Calculated properties

DFT (r2SCAN) predicts that orthorhombic Ga2 O6 Ti1 Zn1 [No. 44] has a magnetization M of 0.00 μB per atom.
DFT (r2SCAN) predicts that rhombohedral Al4 Mg2 S1 Se7 [No. 160] (remark: the crystal is unstable) has a reaction energy for release of solid selenium of 1.64 eV per Se atom.